Computed values

[r2SCAN+D3(BJ)] AlTe [C2/m, no. 12]: highest phonon frequency at q = 0 for the cell used in the calculation = 443.3 1/cm
[GGA-PBEsol] TiGeO4 [F-43m, no. 216]: highest phonon frequency at q = 0 for the cell used in the calculation = 1028 1/cm
[PET-OMAD-S (machine-learned potential)] Zn2Mg2Na4SbAs3 [Fmm2, no. 42]: highest phonon frequency at q = 0 for the cell used in the calculation = 270.6 1/cm
[r²SCAN] Al4AuPt5Ca2 [Cmmm, no. 65]: highest phonon frequency at q = 0 for the cell used in the calculation = 424.5 1/cm
[r²SCAN] Pt3Ni4Co2 [C2/m, no. 12] (remark: doubtful: the result may have an error that comes from the set-up or the analysis): highest phonon frequency at q = 0 for the cell used in the calculation = 281.8 1/cm
[SevenNet-0 (machine-learned potential)] Al2Co3Sr [P6/mmm, no. 191]: highest phonon frequency at q = 0 for the cell used in the calculation = 391.7 1/cm
[HSE] Hf2NbTiCr2N6 [C2, no. 5]: highest phonon frequency at q = 0 for the cell used in the calculation = 678.7 1/cm, highest spin magnetic moment among all atomic sites = 3.070 Bohr magnetons
[DFT-LDA] Zn2SSe [I-42d, no. 122]: highest phonon frequency at q = 0 for the cell used in the calculation = 335.2 1/cm